Simulation summary

Crystal & System & Theory & Remark & Initial-state chemical shift of the O 1s binding energy from its mean in the defect-free film [eV] & Change in the atom's initial-state O 1s binding energy on introducing the defect [eV] \\
\hline
amorphous In-Zn-O with In:Zn = 5:1 & O atom (bonded to 3 In and 1 Zn; to 4 In without the defect; 3.21 Å from the defect) at interstitial H (charge +1; as a hydroxyl; nearest metals In at 2.7 Å, Zn at 2.7 Å, In at 2.8 Å, In at 2.9 Å and In at 3.2 Å) & r²SCAN & not checked against measurements; a learned potential made the glass; includes a lasting rearrangement of the glass; without the cell's charged background, about 0.2 eV higher per unit of positive charge; with the core hole its sign may differ & -0.56 & -0.36 \\
amorphous In-Ga-Zn oxide (In:Ga:Zn = 2:3:1) & O atom (bonded to 3 In and 1 Zn; 3.06 Å from the defect) at an O vacancy (charge 0; the missing O was bonded to 2 In and 2 Ga; nearest metals Ga at 1.6 Å, In at 1.8 Å, In at 2.5 Å, Ga at 2.8 Å and Zn at 2.9 Å) & r²SCAN & not checked against measurements; a learned potential made the glass; with the core hole its sign may differ & 0.50 & 0.00 \\
amorphous In-Ga-O with In:Ga = 1:2 & O atom (bonded to 4 Ga; 3.28 Å from the defect) at interstitial H (charge -1; as a hydroxyl; nearest metals Ga at 2.4 Å, Ga at 2.4 Å, Ga at 2.5 Å, In at 2.6 Å and Ga at 3.1 Å) & r²SCAN & not checked against measurements; a learned potential made the glass; metals trap two of the electrons, and in HSE06 such forms are almost never as stable as charge +1; includes a lasting rearrangement of the glass; without the cell's charged background, about 0.2 eV higher per unit of positive charge; with the core hole its sign may differ & -0.41 & -0.15 \\
a-InGaZnO (In:Ga:Zn = 3:2:1) & O atom (bonded to 1 In, 1 Ga and 2 Zn; to 1 Ga and 3 Zn without the defect; 2.42 Å from the defect) at an O vacancy with one H 3.5 Å away (charge -1; as H on metal; the missing O was bonded to 1 Ga and 3 Zn; the metals nearest to the vacant site are Zn at 1.5 Å, Ga at 1.7 Å, Zn at 2.0 Å, In at 3.3 Å and Ga at 3.5 Å) & r²SCAN & not checked against measurements; a learned potential made the glass; metals trap two of the electrons, and in HSE06 such forms are almost never as stable as charge +1; without the cell's charged background, about 0.2 eV higher per unit of positive charge; with the core hole its sign may differ & -0.32 & 0.00 \\
a-InGaZnO (In:Ga:Zn = 1:2:1) & O atom (bonded to 2 Ga and 1 Zn; to 2 Ga without the defect; 3.16 Å from the defect) at interstitial H (charge -1; as H on metal; nearest metals Ga at 1.5 Å, Zn at 2.3 Å, Ga at 3.1 Å, Ga at 3.2 Å and Ga at 3.2 Å) & r²SCAN & not checked against measurements; a learned potential made the glass; usually not the lowest form at this charge; without the cell's charged background, about 0.2 eV higher per unit of positive charge; with the core hole its sign may differ & -0.28 & 0.64 \\
amorphous In-Ga-Zn oxide (In:Ga:Zn = 2:1:2) & O atom (bonded to 3 In and 1 Zn; 3.45 Å from the defect) at an O vacancy (charge 0; the missing O was bonded to 2 In and 2 Ga; nearest metals In at 1.9 Å, Ga at 2.1 Å, Ga at 2.2 Å, In at 2.4 Å and Zn at 2.9 Å) & r²SCAN & not checked against measurements; a learned potential made the glass; it may ionize in a larger cell; with the core hole its sign may differ & -0.34 & -0.09 \\
amorphous In-Zn-O with In:Zn = 1:5 & O atom (bonded to 2 In and 3 Zn; 3.53 Å from the defect) at interstitial H (charge +1; as a hydroxyl; nearest metals Zn at 2.3 Å, Zn at 2.4 Å, Zn at 2.5 Å, Zn at 2.6 Å and Zn at 3.1 Å) & r²SCAN & not checked against measurements; a learned potential made the glass; without the cell's charged background, about 0.2 eV higher per unit of positive charge; with the core hole its sign may differ & 0.22 & -0.10 \\
amorphous In-Ga oxide (In:Ga = 1:5) & O atom (bonded to 3 Ga; to 1 In and 2 Ga without the defect; 3.76 Å from the defect) at an O vacancy with two H 4.0 and 5.8 Å away (charge +2; as one H on metal and a hydroxyl; the missing O was bonded to 3 Ga; the metals nearest to the vacant site are Ga at 2.1 Å, Ga at 2.2 Å, Ga at 2.6 Å, Ga at 2.8 Å and Ga at 3.0 Å) & r²SCAN & not checked against measurements; a learned potential made the glass; includes a lasting rearrangement of the glass; without the cell's charged background, about 0.2 eV higher per unit of positive charge; with the core hole its sign may differ & 0.84 & 0.94 \\
amorphous Ga-Zn oxide (Ga:Zn = 1:1) & O atom (bonded to 1 Ga and 3 Zn; 3.08 Å from the defect) at an O vacancy with one H 2.5 Å away (charge -1; as H on metal; the missing O was bonded to 1 Ga and 2 Zn; the metals nearest to the vacant site are Ga at 1.6 Å, Zn at 1.7 Å, Zn at 2.2 Å, Ga at 2.9 Å and Ga at 3.3 Å) & r²SCAN & not checked against measurements; a learned potential made the glass; metals trap two of the electrons; without the cell's charged background, about 0.2 eV higher per unit of positive charge; with the core hole its sign may differ & -0.38 & -0.06 \\
amorphous InGaZnO$_4$ & O atom (bonded to 1 In, 1 Ga and 1 Zn; 2.69 Å from the defect) at interstitial H (charge -1; as H on metal; nearest metals In at 1.8 Å, In at 2.2 Å, Zn at 2.4 Å, Ga at 3.1 Å and Ga at 3.3 Å) & r²SCAN & not checked against measurements; a learned potential made the glass; usually not the lowest form at this charge; includes a lasting rearrangement of the glass; without the cell's charged background, about 0.2 eV higher per unit of positive charge; with the core hole its sign may differ & 0.18 & -0.11 \\
a-InGaZnO (In:Ga:Zn = 3:1:1) & O atom (bonded to 2 In, 1 Ga and 1 Zn; 3.18 Å from the defect) at an O vacancy holding two H (charge +2; as one H on metal and a hydroxyl; the missing O was bonded to 1 In and 2 Ga; nearest metals Ga at 1.9 Å, Ga at 2.2 Å, In at 2.8 Å, In at 3.4 Å and In at 3.5 Å) & r²SCAN & not checked against measurements; a learned potential made the glass; without the cell's charged background, about 0.2 eV higher per unit of positive charge; with the core hole its sign may differ & -0.27 & 0.06 \\
amorphous In-Ga-Zn oxide (In:Ga:Zn = 2:1:1) & O atom (bonded to 4 In; 3.65 Å from the defect) at interstitial H (charge +1; as a hydroxyl; nearest metals Zn at 2.6 Å, In at 2.7 Å, In at 3.0 Å, In at 3.0 Å and In at 3.0 Å) & r²SCAN & not checked against measurements; a learned potential made the glass; includes a lasting rearrangement of the glass; without the cell's charged background, about 0.2 eV higher per unit of positive charge; with the core hole its sign may differ & 0.47 & -0.27 \\
a-InGaZnO (In:Ga:Zn = 1:3:6) & O atom (bonded to 2 In and 2 Zn; 2.88 Å from the defect) at an O vacancy holding two H (charge 0; as two H on metals; the missing O was bonded to 3 In and 1 Zn; nearest metals Zn at 2.3 Å, In at 2.3 Å, In at 2.4 Å, In at 2.5 Å and In at 3.0 Å) & r²SCAN & not checked against measurements; a learned potential made the glass; with the core hole its sign may differ & 0.33 & -0.01 \\
amorphous In-Zn-O with In:Zn = 2:1 & O atom (bonded to 2 In and 2 Zn; 3.51 Å from the defect) at an O vacancy holding one H (charge -1; as H on metal; the missing O was bonded to 3 In and 1 Zn; nearest metals In at 1.9 Å, In at 2.1 Å, In at 2.6 Å, Zn at 2.7 Å and In at 2.9 Å) & r²SCAN & not checked against measurements; a learned potential made the glass; it may ionize in a larger cell; metals trap two of the electrons, and in HSE06 such forms are almost never as stable as charge +1; without the cell's charged background, about 0.2 eV higher per unit of positive charge; with the core hole its sign may differ & 0.19 & -0.08 \\
amorphous Ga-Zn oxide (Ga:Zn = 1:5) & O atom (bonded to 1 Ga and 2 Zn; to 1 Ga and 3 Zn without the defect; 2.61 Å from the defect) at an O vacancy holding one H (charge -1; as H on metal; the missing O was bonded to 1 Ga and 3 Zn; nearest metals Zn at 1.6 Å, Zn at 2.2 Å, Zn at 2.2 Å, Ga at 2.3 Å and Zn at 3.3 Å) & r²SCAN & not checked against measurements; a learned potential made the glass; it may ionize in a larger cell; metals trap two of the electrons, and in HSE06 such forms are almost never as stable as charge +1; without the cell's charged background, about 0.2 eV higher per unit of positive charge; with the core hole its sign may differ & -0.42 & -0.69 \\
amorphous In-Ga-O with In:Ga = 1:1 & O atom (bonded to 2 In and 1 Ga; 2.38 Å from the defect) at interstitial H (charge -1; as H on metal; nearest metals Ga at 1.7 Å, In at 1.8 Å, Ga at 2.7 Å, In at 3.1 Å and Ga at 3.3 Å) & r²SCAN & not checked against measurements; a learned potential made the glass; usually not the lowest form at this charge; includes a lasting rearrangement of the glass; without the cell's charged background, about 0.2 eV higher per unit of positive charge; with the core hole its sign may differ & -0.36 & -0.20 \\
amorphous Ga-Zn-O with Ga:Zn = 5:1 & O atom (bonded to 3 Ga; 2.56 Å from the defect) at interstitial H (charge -1; as H on metal; nearest metals Ga at 1.7 Å, Zn at 1.7 Å, Ga at 3.0 Å, Ga at 3.1 Å and Ga at 3.2 Å) & r²SCAN & not checked against measurements; a learned potential made the glass; usually not the lowest form at this charge; includes a lasting rearrangement of the glass; without the cell's charged background, about 0.2 eV higher per unit of positive charge; with the core hole its sign may differ & 0.06 & -0.40 \\
a-InGaZnO (In:Ga:Zn = 1:4:1) & O atom (of a hydroxyl; neighbours Ga at 1.93 Å (which has 4 O), In at 2.21 Å (5 O); H at 0.974 Å; 0.97 Å from the defect) at interstitial H (charge +1; as a hydroxyl; nearest metals Ga at 2.4 Å, Ga at 2.6 Å, In at 2.6 Å, Zn at 2.8 Å and In at 3.3 Å) & r²SCAN & not checked against measurements; a learned potential made the glass; includes a lasting rearrangement of the glass; without the cell's charged background, about 0.2 eV higher per unit of positive charge; with the core hole its sign may differ & 1.07 & 1.37 \\
amorphous In-Ga-Zn oxide (In:Ga:Zn = 2:1:3) & O atom (bonded to 2 In and 2 Zn; 2.78 Å from the defect) at an O vacancy holding one H (charge +1; as H on metal; the missing O was bonded to 2 In and 2 Zn; nearest metals Zn at 1.8 Å, In at 2.0 Å, In at 2.5 Å, Zn at 2.7 Å and In at 3.5 Å) & r²SCAN & not checked against measurements; a learned potential made the glass; without the cell's charged background, about 0.2 eV higher per unit of positive charge; with the core hole its sign may differ & -0.12 & 0.09 \\
amorphous Ga$_2$O$_3$ & O atom (bonded to 3 Ga; to 4 Ga without the defect; 2.36 Å from the defect) at an O vacancy (charge 0; the missing O was bonded to 3 Ga; nearest metals Ga at 1.6 Å, Ga at 1.7 Å, Ga at 1.8 Å, Ga at 3.2 Å and Ga at 3.4 Å) & r²SCAN & not checked against measurements; a learned potential made the glass; with the core hole its sign may differ & 0.20 & 0.01 \\
a-InGaZnO (In:Ga:Zn = 1:1:4) & O atom (bonded to 1 Ga and 3 Zn; to 1 Ga and 2 Zn without the defect; 3.44 Å from the defect) at interstitial H (charge +1; as a hydroxyl; nearest metals Zn at 2.4 Å, Zn at 2.4 Å, Zn at 2.5 Å, Zn at 2.7 Å and In at 2.7 Å) & r²SCAN & not checked against measurements; a learned potential made the glass; without the cell's charged background, about 0.2 eV higher per unit of positive charge; with the core hole its sign may differ & 0.74 & 0.74 \\
a-InGaZnO (In:Ga:Zn = 1:3:2) & O atom (bonded to 1 In and 2 Ga; 3.51 Å from the defect) at interstitial H (charge +1; as a hydroxyl; nearest metals Zn at 2.3 Å, In at 2.6 Å, Ga at 2.8 Å, Zn at 2.9 Å and Ga at 2.9 Å) & r²SCAN & not checked against measurements; a learned potential made the glass; includes a lasting rearrangement of the glass; without the cell's charged background, about 0.2 eV higher per unit of positive charge; with the core hole its sign may differ & 0.44 & -0.17 \\
amorphous In-Ga-Zn oxide (In:Ga:Zn = 10:1:1) & O atom (of a hydroxyl; neighbours Zn at 2.00 Å (which has 5 O), In at 2.26 Å (6 O), In at 2.33 Å (6 O); H at 0.979 Å; 0.98 Å from the defect) at an O vacancy holding two H (charge +2; as one H on metal and a hydroxyl; the missing O was bonded to 3 In and 1 Ga; nearest metals Ga at 1.8 Å, In at 2.2 Å, In at 2.5 Å, In at 2.8 Å and In at 3.6 Å) & r²SCAN & not checked against measurements; a learned potential made the glass; includes a lasting rearrangement of the glass; without the cell's charged background, about 0.2 eV higher per unit of positive charge; with the core hole its sign may differ & 0.76 & 1.16 \\
amorphous In$_2$O$_3$ & O atom (bonded to 4 In; 3.52 Å from the defect) at an O vacancy holding one H (charge -1; as H on metal; the missing O was bonded to 3 In; nearest metals In at 1.7 Å, In at 1.9 Å, In at 2.2 Å, In at 3.3 Å and In at 3.7 Å) & r²SCAN & not checked against measurements; a learned potential made the glass; the structure isn't a minimum in HSE06; it may ionize in a larger cell; metals trap two of the electrons, and in HSE06 such forms are almost never as stable as charge +1; without the cell's charged background, about 0.2 eV higher per unit of positive charge; with the core hole its sign may differ & -0.16 & -0.17 \\
amorphous In-Ga oxide (In:Ga = 2:1) & O atom (bonded to 4 In; 3.51 Å from the defect) at an O vacancy (charge 0; the missing O was bonded to 2 In and 1 Ga; nearest metals In at 1.6 Å, Ga at 1.7 Å, In at 2.6 Å, In at 3.3 Å and In at 3.6 Å) & r²SCAN & not checked against measurements; a learned potential made the glass; with the core hole its sign may differ & -0.06 & -0.02 \\
a-InGaZnO (In:Ga:Zn = 4:1:1) & O atom (bonded to 4 In; 2.80 Å from the defect) at an O vacancy (charge 0; the missing O was bonded to 4 In; nearest metals In at 1.8 Å, In at 2.0 Å, In at 2.4 Å, In at 2.7 Å and In at 3.6 Å) & r²SCAN & not checked against measurements; a learned potential made the glass; it may ionize in a larger cell; with the core hole its sign may differ & -0.34 & 0.13 \\
amorphous In-Zn-O with In:Zn = 1:1 & O atom (bonded to 2 In and 1 Zn; 3.69 Å from the defect) at an O vacancy holding one H (charge -1; as H on metal; the missing O was bonded to 3 In; nearest metals In at 2.1 Å, In at 2.2 Å, In at 2.3 Å, Zn at 3.1 Å and Zn at 3.2 Å) & r²SCAN & not checked against measurements; a learned potential made the glass; it may ionize in a larger cell; metals trap two of the electrons, and in HSE06 such forms are almost never as stable as charge +1; without the cell's charged background, about 0.2 eV higher per unit of positive charge; with the core hole its sign may differ & -0.23 & -0.03 \\
amorphous In-Zn oxide (In:Zn = 1:3) & O atom (bonded to 4 Zn; 2.88 Å from the defect) at interstitial H (charge +1; as a hydroxyl; nearest metals Zn at 2.3 Å, Zn at 2.4 Å, In at 2.6 Å, In at 2.8 Å and In at 2.9 Å) & r²SCAN & not checked against measurements; a learned potential made the glass; without the cell's charged background, about 0.2 eV higher per unit of positive charge; with the core hole its sign may differ & -0.24 & 0.13 \\
amorphous Ga-Zn-O with Ga:Zn = 2:1 & O atom (bonded to 2 Ga and 1 Zn; 3.45 Å from the defect) at an O vacancy (charge 0; the missing O was bonded to 2 Ga and 1 Zn; nearest metals Ga at 1.4 Å, Zn at 1.7 Å, Ga at 1.8 Å, Zn at 3.3 Å and Ga at 3.5 Å) & r²SCAN & not checked against measurements; a learned potential made the glass; with the core hole its sign may differ & -0.57 & -0.13 \\
amorphous Ga-Zn-O with Ga:Zn = 1:2 & O atom (bonded to 1 Ga and 3 Zn; 2.70 Å from the defect) at interstitial H (charge -1; as a hydroxyl; nearest metals Zn at 2.4 Å, Zn at 2.6 Å, Zn at 2.6 Å, Zn at 2.6 Å and Zn at 2.7 Å) & r²SCAN & not checked against measurements; a learned potential made the glass; metals trap two of the electrons, and in HSE06 such forms are almost never as stable as charge +1; includes a lasting rearrangement of the glass; without the cell's charged background, about 0.2 eV higher per unit of positive charge; with the core hole its sign may differ & 0.56 & -0.08 \\